Computed values

At the HSE level, interstitial O near the interface of Al2O3 on Al0.25Ga0.75N(0001) (5.4 Å into the Al0.25Ga0.75N from interface 2, the N face, (000-1), of Al0.25Ga0.75N against Al2O3, bonded to 2 Al + 2 Ga at charge +2, bonded to 2 Al + 1 N at charge 0) (remark: one site in one model; shallow levels aren't counted; includes a wider rearrangement of the stack; the defect moves or rebonds away from this site) shows an equilibrium charge state with E_F = E_VBM of Al0.25Ga0.75N of 2 e and a thermodynamically stable charge state at E_F = E_CBM in Al0.25Ga0.75N of 0.00 e.